Simulation summary

tetragonal Bi1 Ga1 Sn2 (I-42d, no. 122); Boltzmann transport in two models of scattering (r²SCAN's bands fitted to HSE06's, with spin-orbit coupling); two-signed thermopower at 300 K: -19 μV/K
Al2CrO6 (P42/mnm); HSE06; computed band gap: 0.00 eV
cubic Hf1 Nb1 Ta2 (F-43m, no. 216); r2SCAN; mass per unit volume: 13.96 g/cc; energy above the lowest-energy combination of other phases: 102 meV per atom; cohesion energy: 7.06 eV per atom; DOS at EF: 1.58 per eV per atom
half-Heusler LiAlGe; r2SCAN; mass per unit volume: 3.33 g/cc; energy above the lowest-energy combination of other phases: -155 meV per atom; cohesion energy: 3.38 eV per atom